Relaxed structures from a DFT study of interstitial O near the interface of Hf0.5Zr0.5O2/SiO2 on Si(001)

They can include metastable forms and reference structures, such as a clean host or a free molecule. Learned potentials proposed many of the starting structures, and made any amorphous part.

A periodic cell (H4Hf17O131Si122Zr16, charge -2), relaxed in HSE06:
290
Lattice="10.8885 0 0 0 10.8885 0 1.0861 -0.355 38.0228" pbc="T T T"
O 2.911 2.701 0.222
Si 4.078 3.836 0.306
O 8.373 8.094 0.271
Si 9.511 9.25 0.268
Si 1.645 1.704 0.445
Si 2.054 7.034 0.366
Si 4.164 9.372 0.442
Si 7.248 6.955 0.519
Si 7.553 1.778 0.583
Si 9.229 3.551 0.639
Si 0.298 8.131 1.544
Si 2.885 0.031 1.638
Si 8.537 0 1.721
Si 5.727 2.769 1.673
Si 3.072 5.448 1.724
Si 8.358 5.363 1.817
Si 5.687 8.177 1.769
Si 0.153 2.738 1.878
Si 4.332 1.357 2.99
Si 9.846 6.774 2.999
Si 1.586 9.503 3.007
Si 1.618 4.137 3.078
Si 4.393 6.778 3.138
Si 7.096 9.554 3.058
Si 9.836 1.266 3.207
Si 6.982 4.082 3.176
Si 5.691 0.005 4.391
Si 2.987 2.717 4.381
Si 8.407 2.681 4.447
Si 0.272 5.467 4.443
Si 8.467 8.142 4.371
Si 2.969 8.165 4.393
Si 5.699 5.445 4.544
Si 0.315 10.808 4.499
Si 1.668 1.345 5.788
Si 7.043 1.336 5.788
Si 4.31 4.054 5.809
Si 9.796 4.064 5.775
Si 1.629 6.817 5.784
Si 7.121 6.812 5.805
Si 4.348 9.517 5.764
Si 9.798 9.467 5.8
Si 8.427 -0.032 7.112
Si 0.277 2.7 7.129
Si 5.699 2.702 7.139
Si 2.971 5.446 7.136
Si 5.727 8.166 7.135
Si 3.016 -0.008 7.156
Si 8.456 5.421 7.159
Si 0.27 8.128 7.163
Si 4.379 1.35 8.522
Si 9.784 1.329 8.471
Si 1.625 4.085 8.489
Si 7.068 4.051 8.493
Si 4.363 6.78 8.486
Si 9.812 6.773 8.533
Si 1.641 9.496 8.491
Si 7.096 9.517 8.502
Si 11.128 -0.056 9.816
Si 8.416 2.674 9.845
Si 3.022 2.758 9.83
Si 5.763 -0.004 9.863
Si 5.719 5.416 9.85
Si 11.162 5.407 9.883
Si 8.438 8.142 9.868
Si 3.023 8.15 9.85
Si 1.631 1.345 11.057
Si 9.751 4.044 11.194
Si 1.66 6.784 11.204
Si 7.064 6.778 11.211
Si 4.431 9.502 11.191
Si 7.097 1.328 11.281
Si 4.39 4.077 11.261
Si 9.784 9.497 11.25
Si 3.044 0.059 12.382
Si 11.131 2.609 12.421
Si 5.751 2.708 12.649
Si 8.402 5.419 12.571
Si 3.043 5.486 12.594
Si 5.764 8.145 12.617
Si 11.186 8.131 12.563
Si 8.408 -0.081 12.67
Si 1.613 3.994 13.68
Si 1.752 9.57 13.714
Si 4.357 1.285 13.911
Si 9.85 1.275 13.911
Si 9.813 6.76 13.912
Si 7.071 4.096 14.041
Si 4.338 6.89 14.034
Si 7.104 9.433 14.13
Si 11.02 5.12 15.045
Si 0.631 0.131 15.135
Si 2.697 2.48 15.061
Si 8.782 2.911 15.176
Si 3.398 8.776 15.174
Si 5.21 10.38 15.192
Si 5.905 5.746 15.346
Si 8.34 7.794 15.45
O 1.631 1.348 15.541
O 9.931 4.005 15.603
O 7.136 6.74 15.734
H 0.969 5.736 16.092
O 3.096 3.275 16.406
O 8.213 2.147 16.491
O 11.297 10.19 16.52
H 5.474 -0.088 16.595
O 5.138 5.457 16.744
O 2.672 8.725 16.653
O 9.05 8.033 16.901
Si 1.408 9.33 17.502
O 6.561 3.638 17.776
O 10.147 5.788 17.773
Si 7.87 2.706 17.987
Si 2.636 3.325 17.97
O 0.545 8.081 18.023
O 1.123 3.933 18.079
Si 5.37 4.667 18.148
Si 9.987 7.369 18.083
O 9.254 3.427 18.462
O 2.634 1.84 18.557
O 3.896 4.141 18.61
Si 10.539 4.441 18.612
O 1.964 10.228 18.704
O 7.352 1.546 18.935
O 5.984 5.571 19.325
Si 1.997 0.735 19.554
O 9.371 7.504 19.551
O 11.351 1.182 19.858
O 10.669 4.787 20.158
O 6.502 10.258 20.155
Si 7.363 0.735 20.354
O 8.955 0.418 20.508
O 2.829 0.64 20.9
Si 6.255 5.373 20.919
Si 10.296 1.063 21.071
Si 9.436 7.856 21.14
O 7.783 4.995 21.349
O 10.403 9.043 21.449
O 5.244 4.215 21.46
O 6.846 1.607 21.594
O 7.909 8.068 21.578
O 3.275 5.893 21.738
O 5.972 6.749 21.676
Hf 6.141 9.086 21.691
O 10.033 2.497 21.843
Zr 9.768 4.524 21.877
O 4.166 8.464 22.125
O 2.852 3.251 22.22
O 9.708 6.64 22.244
O 1.594 7.805 22.191
Si 3.88 4.478 22.267
O 10.904 0.33 22.375
Si 3.069 7.325 22.46
O 4.927 -0.196 22.731
Hf 3.197 1.083 22.808
O 7.354 10.1 22.876
Zr 11.511 9.293 23.128
O 11.306 4.765 23.171
Zr 7.591 6.609 23.189
O 2.419 10.088 23.401
Hf 6.607 0.89 23.487
O 1.563 1.889 23.742
O 4.807 2.119 23.751
O 3.83 4.721 23.915
O 8.862 4.88 23.921
O 6.46 5.072 23.921
Hf 10.433 1.615 23.976
O 8.428 2.099 24.004
O 3.315 7.293 24.148
O 5.91 7.699 24.094
Hf 1.88 3.854 24.235
Zr 4.315 9.338 24.228
Zr 10.412 6.094 24.682
O 11.425 7.908 24.708
O 10.626 -0.163 24.823
O 8.657 7.431 24.751
Hf 5.059 6.059 25.035
Zr 7.5 3.654 25.063
O 5.953 10.244 25.11
O 3.555 0.421 25.201
O 10.992 3.123 25.331
O 1.349 5.549 25.466
O 6.617 1.73 25.577
Zr 4.55 2.265 25.75
O 2.69 3.071 25.983
O 5.586 4.096 26.044
Hf 2.095 7.377 26.058
O 3.617 8.832 26.142
O 6.651 6.366 26.427
O 8.588 9.794 26.512
O 3.731 6.113 26.58
O 9.766 6.073 26.597
Hf 8.272 7.638 26.747
Zr 6.786 -0.183 26.802
Hf 10.483 10.487 26.833
O 1.407 0.839 27.022
O 7.975 3.806 26.986
O 1.217 9.182 26.962
Zr 2.995 10.559 26.991
O 9.896 1.519 27.141
Hf 0.899 2.776 27.189
O 4.715 0.942 27.436
O 6.55 8.855 27.67
Zr 6.468 4.969 27.936
O 1.812 6.891 28.113
O 9.933 7.99 28.059
O 7.247 1.196 28.28
O 10.367 3.975 28.274
O 2.208 3.815 28.413
Hf 8.84 2.563 28.454
Zr 3.32 5.527 28.53
O 4.87 3.718 28.566
O 8.021 6.196 28.596
Hf 9.949 5.941 28.718
O 5.166 6.452 28.934
Zr 11.667 8.573 29.041
O 2.725 9.717 28.994
O 10.562 10.379 28.963
Zr 5.573 1.926 29.249
O 0.884 1.92 29.52
O 7.259 3.509 29.502
Hf 5.784 8.362 29.457
O 5.373 10.471 29.727
O 3.711 1.518 29.994
O 10.99 6.995 30.197
Hf 2.356 3.002 30.276
O 9.205 1.893 30.361
O 2.876 5.146 30.461
O 7.37 8.228 30.501
Hf 3.588 10.372 30.601
Zr 10.853 0.526 30.663
O 9.524 4.627 30.903
O 4.424 8.494 31.012
O 11.757 9.39 30.986
O 5.84 2.503 31.357
Zr 7.903 3.265 31.467
O 1.966 0.855 31.729
O 1.075 3.705 31.769
Si 10.586 4.494 32.083
Si 7.703 8.457 32.051
O 3.517 3.417 32.159
O 7.085 4.965 32.214
Hf 11.141 7.875 32.19
O 9.16 7.911 32.348
O 9.877 0.153 32.41
O 2.392 7.245 32.36
O 7.453 10.007 32.423
Zr 2.508 5.214 32.524
Si 4.828 2.624 32.616
O 11.228 5.833 32.708
O 7.815 1.767 32.783
O 3.249 9.867 32.828
O 6.519 7.64 32.904
Si 8.405 0.296 33.029
Hf 4.071 7.98 33.023
Si 2.761 0.494 33.102
O 4.255 1.169 33.062
O 4.756 5.988 33.079
O 9.85 3.591 33.249
Si 6.398 5.986 33.213
O 5.431 3.339 33.966
O 11.216 8.701 34.029
O 1.946 0.792 34.44
O 2.443 5.238 34.512
O 7.216 5.868 34.634
O 8.266 0.086 34.661
Si 10.033 3.446 34.877
O 3.441 7.659 34.927
O 11.549 2.89 35.273
O 8.851 2.509 35.432
O 9.298 7.463 35.392
O 3.513 2.544 35.502
Si 5.134 2.809 35.477
O 9.657 4.908 35.456
Si 2.48 6.489 35.518
Si 10.795 8.137 35.453
Si 1.991 1.948 35.571
Si 8.513 6.065 35.588
Si 7.842 1.26 35.669
O 6.235 1.603 35.654
O 11.869 7.008 35.882
O 5.464 3.806 36.741
O 10.829 9.225 36.709
O 1.921 1.235 37.038
O 2.925 5.906 36.989
O 7.888 6.01 37.098
O 8.168 0.779 37.179
H 10.816 3.637 37.35
H 5.903 9.589 37.261
O 4.167 7.886 38.01

A periodic cell (H4Hf17O131Si122Zr16, charge +1, net moment 1 μB), relaxed in HSE06:
290
Lattice="10.8885 0 0 0 10.8885 0 1.0861 -0.355 38.0228" pbc="T T T"
O 2.864 2.739 0.18
O 8.328 8.131 0.233
Si 4.044 3.859 0.284
Si 9.477 9.276 0.258
Si 1.607 1.735 0.421
Si 2.021 7.064 0.372
Si 4.117 9.407 0.418
Si 7.217 6.981 0.495
Si 7.524 1.809 0.572
Si 9.191 3.587 0.612
Si 0.257 8.159 1.536
Si 2.843 0.068 1.619
Si 8.502 0.031 1.708
Si 5.687 2.794 1.651
Si 3.045 5.476 1.712
Si 5.646 8.209 1.735
Si 8.323 5.398 1.798
Si 0.114 2.775 1.851
Si 4.285 1.396 2.972
Si 9.799 6.811 2.989
Si 1.54 9.545 2.989
Si 7.047 9.59 3.034
Si 6.936 4.12 3.149
Si 1.574 4.176 3.057
Si 4.353 6.821 3.117
Si 9.794 1.309 3.186
Si 5.644 0.046 4.371
Si 8.359 2.724 4.423
Si 2.94 2.76 4.362
Si 0.229 5.507 4.427
Si 2.923 8.207 4.371
Si 8.415 8.186 4.353
Si 0.27 -0.036 4.48
Si 5.656 5.487 4.518
Si 4.294 9.563 5.744
Si 1.616 1.393 5.768
Si 6.991 1.387 5.766
Si 4.261 4.106 5.783
Si 9.744 4.11 5.752
Si 1.578 6.869 5.767
Si 7.066 6.859 5.783
Si 9.744 9.52 5.777
Si 2.961 0.041 7.137
Si 8.374 0.024 7.091
Si 0.221 2.746 7.108
Si 5.646 2.759 7.117
Si 2.922 5.497 7.113
Si 8.405 5.474 7.132
Si 0.214 8.185 7.146
Si 5.668 8.212 7.114
Si 4.316 1.408 8.497
Si 9.727 1.383 8.458
Si 1.567 4.138 8.455
Si 7.015 4.114 8.466
Si 4.298 6.837 8.473
Si 9.747 6.836 8.511
Si 1.577 9.559 8.48
Si 7.035 9.574 8.467
Si 11.064 0.005 9.822
Si 5.702 0.051 9.826
Si 8.361 2.743 9.823
Si 2.948 2.81 9.807
Si 5.669 5.481 9.827
Si 11.106 5.464 9.843
Si 2.953 8.211 9.841
Si 8.37 8.212 9.846
Si 1.56 1.411 11.067
Si 7.032 1.39 11.233
Si 4.332 4.132 11.211
Si 9.699 4.121 11.163
Si 1.562 6.86 11.185
Si 6.992 6.863 11.191
Si 4.356 9.577 11.165
Si 9.714 9.556 11.251
Si 2.975 0.119 12.393
Si 11.07 2.718 12.441
Si 2.971 5.529 12.537
Si 8.37 5.521 12.524
Si 5.642 2.715 12.596
Si 5.712 8.247 12.618
Si 11.074 8.165 12.594
Si 8.316 0.006 12.662
Si 1.588 4.08 13.692
Si 1.673 9.607 13.697
Si 7.004 4.146 13.844
Si 4.278 1.335 13.937
Si 9.857 1.273 13.851
Si 4.094 7.114 13.881
Si 9.705 6.81 13.988
Si 7.023 9.554 14.144
Si 2.643 2.553 15.084
Si 11.02 5.199 15.068
Si 0.581 0.202 15.191
Si 3.286 8.848 15.274
Si 5.121 10.45 15.252
Si 8.197 7.917 15.483
O 1.592 1.401 15.575
Si 8.488 3.617 15.61
O 10.085 3.915 15.562
O 6.776 7.085 15.606
Si 6.519 5.49 15.762
H 0.886 5.829 16.171
O 3.029 3.342 16.438
O 7.903 4.93 16.438
O 8.135 2.325 16.531
H 5.396 -0.006 16.649
O 11.21 10.262 16.563
O 2.473 8.671 16.69
O 5.288 5.276 16.785
O 8.848 8.024 16.987
Si 1.269 9.372 17.566
Si 2.561 3.375 17.994
O 10.083 5.902 18.037
Si 7.851 2.663 18.117
O 1.043 3.957 18.108
O 6.371 3.338 18.192
Si 9.772 7.477 18.233
O 11.19 8.258 18.198
Si 5.315 4.559 18.252
O 2.655 1.887 18.584
O 9.212 3.462 18.562
O 3.779 4.229 18.663
Si 10.496 4.48 18.716
O 1.966 10.258 18.708
O 7.615 1.325 18.942
O 5.95 5.534 19.367
Si 2.066 0.753 19.565
O 9.03 7.728 19.668
O 11.444 1.229 19.928
O 6.686 10.011 20.02
Si 7.569 0.466 20.305
O 10.736 4.72 20.275
O 9.151 0.172 20.566
O 2.943 0.583 20.894
Si 6.401 5.164 20.889
Si 10.412 0.984 21.127
O 7.844 4.51 21.144
Si 9.226 7.969 21.273
Hf 6.018 8.759 21.373
O 5.299 4.13 21.508
O 7.068 1.19 21.646
O 6.395 6.64 21.567
O 10.413 8.913 21.631
O 3.285 5.733 21.744
O 10.059 2.375 21.946
Zr 9.737 4.435 21.9
O 4.167 8.207 21.936
O 9.345 6.561 22.116
O 7.89 8.55 22.089
O 2.867 3.128 22.228
O 1.581 7.659 22.222
Si 3.91 4.34 22.273
O 11.095 0.255 22.4
Si 3.048 7.161 22.446
O 5.449 10.233 22.634
Hf 3.147 1.023 22.824
O 11.306 4.77 23.217
Zr 0.724 9.197 23.184
O 2.619 9.943 23.324
Zr 7.615 6.628 23.41
Hf 6.602 0.843 23.564
O 4.9 1.901 23.609
O 1.614 1.803 23.799
O 3.867 4.564 23.927
O 6.491 5.003 23.889
Hf 10.463 1.525 24.017
O 8.431 1.959 24.042
O 8.88 4.86 24
O 3.377 7.183 24.114
O 5.903 7.601 24.114
Zr 4.464 9.189 24.198
Hf 1.866 3.81 24.256
O 11.501 7.806 24.743
Zr 10.454 6.004 24.819
O 10.65 10.608 24.811
O 8.761 7.434 24.862
O 6.26 10.157 24.948
O 3.725 0.308 25.132
Zr 7.525 3.597 25.091
Hf 5.061 5.907 25.059
O 11.018 3.049 25.331
O 1.413 5.459 25.53
O 6.59 1.678 25.566
Zr 4.555 2.181 25.775
O 2.725 2.991 25.977
O 5.605 4.006 26.001
Hf 2.178 7.3 26.094
O 3.725 8.756 26.1
O 6.728 6.255 26.388
O 3.788 6.027 26.59
O 8.642 9.735 26.601
O 9.812 5.976 26.688
Zr 6.851 10.62 26.822
O 1.479 0.758 26.938
Hf 8.326 7.565 26.867
Hf 10.553 10.419 26.863
O 8.006 3.731 26.985
O 1.293 9.102 26.951
Zr 3.041 10.457 26.987
O 9.955 1.446 27.132
Hf 0.949 2.697 27.241
O 4.725 0.884 27.405
O 6.543 8.788 27.635
Zr 6.519 4.911 27.967
O 1.925 6.861 28.131
O 9.986 7.902 28.121
O 7.287 1.128 28.24
O 10.405 3.9 28.284
O 2.262 3.75 28.413
Hf 8.892 2.487 28.468
O 4.929 3.656 28.534
Zr 3.382 5.454 28.582
O 8.043 6.159 28.622
Hf 9.976 5.843 28.842
O 5.23 6.389 28.93
O 10.633 10.311 28.949
O 2.789 9.69 28.965
Zr 0.844 8.495 29.068
Zr 5.622 1.872 29.273
O 0.932 1.846 29.448
O 7.314 3.445 29.489
Hf 5.797 8.32 29.473
O 5.422 10.449 29.709
O 3.756 1.486 29.975
O 11.09 6.916 30.211
Hf 2.372 2.941 30.297
O 9.268 1.852 30.355
O 2.922 5.075 30.466
O 7.403 8.205 30.467
Hf 3.632 10.348 30.602
Zr 10.9 0.468 30.671
O 9.566 4.644 30.835
O 4.444 8.465 30.986
O 0.916 9.343 30.98
O 5.863 2.488 31.337
Zr 7.935 3.231 31.494
O 1.988 0.84 31.691
O 1.073 3.671 31.744
Si 7.739 8.405 32.03
Si 10.6 4.486 32.053
O 3.518 3.357 32.161
O 7.101 4.928 32.181
Hf 11.184 7.845 32.229
O 2.424 7.197 32.35
O 9.197 7.846 32.294
O 9.903 0.104 32.387
O 7.492 9.95 32.41
Si 4.848 2.583 32.607
Zr 2.534 5.168 32.562
O 7.829 1.703 32.733
O 11.253 5.798 32.713
O 3.243 9.829 32.782
O 6.537 7.592 32.856
Si 8.43 0.243 33.025
O 4.285 1.106 32.998
Hf 4.089 7.945 33.039
Si 2.776 0.462 33.082
O 4.767 5.95 33.059
O 9.799 3.585 33.174
Si 6.412 5.944 33.194
O 5.449 3.306 33.941
O 11.218 8.704 34.022
O 1.952 0.773 34.402
O 2.458 5.225 34.521
O 8.273 0.065 34.648
O 7.223 5.84 34.606
Si 10.013 3.432 34.826
O 3.447 7.638 34.908
O 11.535 2.875 35.181
O 3.507 2.528 35.438
O 8.824 2.501 35.358
O 9.659 4.9 35.392
O 9.295 7.456 35.351
Si 1.979 1.942 35.531
Si 5.13 2.791 35.464
Si 2.476 6.483 35.532
Si 10.784 8.14 35.453
O 6.224 1.578 35.624
Si 8.517 6.055 35.568
Si 7.833 1.247 35.652
O 11.863 7.006 35.849
O 5.45 3.801 36.709
O 10.819 9.232 36.692
O 1.891 1.257 37.001
O 2.909 5.914 36.996
O 7.892 6.005 37.069
O 8.17 0.798 37.16
H 5.848 9.624 37.23
H 10.765 3.657 37.31
O 4.112 7.925 37.987

A periodic cell (H4Hf17O131Si122Zr16, charge +2), relaxed in HSE06:
290
Lattice="10.8885 0 0 0 10.8885 0 1.0861 -0.355 38.0228" pbc="T T T"
O 2.857 2.753 0.21
Si 9.479 9.28 0.241
Si 4.042 3.866 0.27
O 8.334 8.134 0.257
Si 1.602 1.741 0.414
Si 2.03 7.067 0.352
Si 4.123 9.42 0.403
Si 7.22 6.981 0.483
Si 7.53 1.817 0.552
Si 9.198 3.597 0.598
Si 0.263 8.163 1.544
Si 2.848 0.074 1.621
Si 8.503 0.038 1.708
Si 5.693 2.799 1.656
Si 3.048 5.483 1.722
Si 5.65 8.22 1.731
Si 8.329 5.4 1.8
Si 0.108 2.782 1.857
Si 4.287 1.405 2.968
Si 9.802 6.815 2.984
Si 1.543 9.553 2.987
Si 7.05 9.596 3.026
Si 6.939 4.127 3.149
Si 1.575 4.18 3.054
Si 4.358 6.836 3.114
Si 9.79 1.314 3.188
Si 5.647 0.052 4.375
Si 8.355 2.729 4.433
Si 2.944 2.766 4.368
Si 0.228 5.511 4.433
Si 2.926 8.217 4.38
Si 8.419 8.193 4.358
Si 0.27 -0.03 4.486
Si 5.661 5.497 4.521
Si 4.298 9.572 5.747
Si 1.618 1.399 5.77
Si 6.988 1.39 5.771
Si 4.265 4.116 5.784
Si 9.742 4.115 5.756
Si 1.577 6.876 5.769
Si 7.069 6.87 5.786
Si 9.744 9.527 5.781
Si 2.962 0.048 7.144
Si 8.372 0.029 7.103
Si 0.222 2.75 7.111
Si 5.643 2.769 7.126
Si 2.923 5.505 7.115
Si 8.405 5.477 7.139
Si 5.671 8.219 7.125
Si 0.213 8.192 7.153
Si 4.316 1.41 8.505
Si 9.727 1.39 8.462
Si 1.567 4.146 8.456
Si 7.015 4.12 8.473
Si 4.299 6.843 8.477
Si 9.745 6.849 8.521
Si 1.578 9.565 8.486
Si 7.033 9.58 8.478
Si 11.06 0.009 9.827
Si 5.703 0.062 9.836
Si 8.363 2.748 9.827
Si 2.944 2.821 9.813
Si 5.669 5.487 9.833
Si 11.109 5.47 9.849
Si 2.956 8.217 9.846
Si 8.363 8.215 9.858
Si 1.565 1.408 11.071
Si 7.031 1.402 11.238
Si 4.335 4.134 11.215
Si 9.694 4.131 11.164
Si 1.562 6.871 11.191
Si 6.991 6.864 11.202
Si 4.359 9.58 11.172
Si 9.716 9.564 11.261
Si 2.979 0.124 12.398
Si 11.071 2.733 12.441
Si 2.975 5.529 12.541
Si 8.368 5.521 12.534
Si 5.642 2.722 12.603
Si 11.073 8.168 12.602
Si 5.718 8.257 12.622
Si 8.298 0.007 12.667
Si 1.591 4.084 13.696
Si 1.677 9.608 13.695
Si 9.891 1.24 13.816
Si 4.281 1.339 13.943
Si 7 4.149 13.852
Si 4.075 7.139 13.868
Si 9.701 6.812 13.995
Si 7.019 9.557 14.163
Si 2.647 2.557 15.092
Si 11.014 5.194 15.073
Si 0.589 0.197 15.203
Si 3.289 8.855 15.29
Si 5.12 10.459 15.27
O 10.078 3.898 15.53
Si 8.193 7.914 15.494
O 1.595 1.401 15.57
Si 8.48 3.625 15.619
O 6.764 7.089 15.59
Si 6.518 5.494 15.772
H 0.883 5.808 16.183
O 3.026 3.349 16.438
O 7.915 4.95 16.431
O 8.135 2.322 16.52
O 11.208 10.256 16.564
H 5.395 0.006 16.665
O 2.462 8.666 16.689
O 5.285 5.28 16.784
O 8.841 8.014 16.99
Si 1.263 9.366 17.579
Si 2.559 3.373 18.001
O 10.082 5.893 18.028
Si 7.849 2.653 18.116
O 1.041 3.954 18.103
O 6.372 3.338 18.163
Si 9.766 7.464 18.242
O 11.182 8.251 18.196
Si 5.315 4.557 18.255
O 9.212 3.455 18.544
O 2.656 1.88 18.574
O 3.78 4.226 18.661
Si 10.494 4.473 18.72
O 1.967 10.256 18.706
O 7.601 1.318 18.934
O 5.959 5.527 19.362
Si 2.071 0.752 19.569
O 9.022 7.714 19.668
O 11.45 1.23 19.926
O 6.688 9.999 20.011
Si 7.571 0.453 20.3
O 10.732 4.715 20.274
O 9.158 0.169 20.538
O 2.952 0.578 20.89
Si 6.406 5.16 20.89
Si 10.411 0.979 21.12
O 7.847 4.501 21.133
Si 9.225 7.964 21.275
Hf 6.019 8.756 21.376
O 5.301 4.126 21.501
O 7.079 1.175 21.643
O 6.401 6.637 21.562
O 10.418 8.906 21.613
O 3.286 5.726 21.738
O 10.056 2.37 21.937
Zr 9.735 4.429 21.907
O 4.167 8.2 21.926
O 9.344 6.556 22.115
O 7.893 8.55 22.09
O 2.872 3.121 22.223
O 1.582 7.653 22.214
Si 3.912 4.334 22.269
O 11.086 0.247 22.394
Si 3.049 7.154 22.44
O 5.442 10.234 22.63
Hf 3.154 1.017 22.826
O 11.308 4.764 23.212
Zr 0.724 9.19 23.176
O 2.617 9.936 23.317
Zr 7.616 6.627 23.413
Hf 6.605 0.837 23.563
O 4.906 1.901 23.607
O 1.614 1.796 23.791
O 3.868 4.559 23.922
O 6.493 5 23.884
Hf 10.463 1.518 24.012
O 8.432 1.957 24.037
O 8.882 4.854 23.995
O 3.377 7.178 24.107
O 5.902 7.599 24.107
Hf 1.868 3.803 24.25
Zr 4.461 9.185 24.194
O 11.502 7.8 24.736
Zr 10.457 5.998 24.817
O 10.651 10.603 24.807
O 8.764 7.431 24.86
O 6.261 10.152 24.944
O 3.726 0.304 25.122
Zr 7.526 3.592 25.088
Hf 5.061 5.904 25.054
O 11.019 3.044 25.325
O 1.414 5.453 25.526
O 6.593 1.672 25.565
Zr 4.557 2.18 25.771
O 2.725 2.985 25.972
O 5.606 4.002 25.996
Hf 2.177 7.296 26.087
O 3.724 8.752 26.095
O 6.729 6.25 26.383
O 3.789 6.023 26.586
O 8.642 9.73 26.598
O 9.812 5.97 26.686
Zr 6.851 10.615 26.818
O 1.478 0.755 26.935
Hf 8.326 7.561 26.864
O 1.292 9.098 26.945
Hf 10.552 10.415 26.856
O 8.006 3.726 26.982
Zr 3.04 10.454 26.979
O 9.955 1.443 27.128
Hf 0.947 2.694 27.233
O 4.723 0.879 27.401
O 6.545 8.78 27.632
Zr 6.518 4.907 27.961
O 1.922 6.854 28.125
O 9.986 7.896 28.117
O 7.285 1.121 28.238
O 10.405 3.894 28.282
O 2.261 3.744 28.41
Hf 8.891 2.481 28.462
O 4.928 3.649 28.529
Zr 3.38 5.449 28.573
O 8.044 6.152 28.619
Hf 9.976 5.838 28.834
O 5.229 6.383 28.927
O 10.633 10.306 28.945
O 2.788 9.682 28.956
Zr 0.845 8.491 29.059
Zr 5.62 1.866 29.265
O 0.932 1.84 29.45
O 7.312 3.439 29.486
Hf 5.799 8.313 29.466
O 5.418 10.439 29.702
O 3.756 1.479 29.977
O 11.088 6.914 30.21
Hf 2.373 2.935 30.291
O 9.265 1.846 30.354
O 2.92 5.073 30.463
O 7.406 8.203 30.465
Hf 3.627 10.338 30.592
Zr 10.899 0.463 30.665
O 9.565 4.637 30.837
O 4.443 8.457 30.984
O 0.925 9.339 30.974
O 5.866 2.477 31.337
Zr 7.935 3.224 31.484
O 1.99 0.836 31.694
O 1.077 3.667 31.743
Si 10.603 4.482 32.05
Si 7.74 8.405 32.027
O 3.521 3.356 32.158
O 7.105 4.921 32.183
Hf 11.184 7.839 32.212
O 2.426 7.194 32.35
O 9.198 7.849 32.299
O 9.905 0.097 32.386
O 7.489 9.949 32.411
Zr 2.535 5.166 32.548
Si 4.849 2.579 32.601
O 7.834 1.705 32.744
O 11.254 5.795 32.712
O 3.251 9.827 32.784
O 6.539 7.589 32.854
Si 8.432 0.24 33.02
O 4.286 1.111 33.016
Hf 4.094 7.942 33.026
Si 2.78 0.458 33.08
O 4.769 5.946 33.058
O 9.808 3.581 33.178
Si 6.413 5.941 33.187
O 5.449 3.306 33.938
O 11.231 8.694 34.017
O 1.957 0.768 34.406
O 2.456 5.218 34.519
O 8.279 0.06 34.648
O 7.225 5.839 34.606
Si 10.018 3.43 34.821
O 3.454 7.636 34.909
O 11.538 2.874 35.192
O 8.835 2.499 35.373
O 9.663 4.896 35.4
O 9.303 7.453 35.361
Si 10.795 8.133 35.441
Si 1.981 1.94 35.524
O 3.511 2.525 35.456
Si 5.132 2.788 35.452
Si 2.482 6.48 35.516
Si 7.837 1.246 35.64
O 6.229 1.582 35.63
Si 8.522 6.052 35.556
O 11.874 7.008 35.867
O 5.45 3.8 36.707
O 10.82 9.231 36.686
O 1.89 1.26 37.005
O 2.92 5.911 36.991
O 7.897 6.006 37.067
O 8.166 0.794 37.158
H 5.848 9.639 37.216
H 10.79 3.682 37.309
O 4.116 7.934 37.993
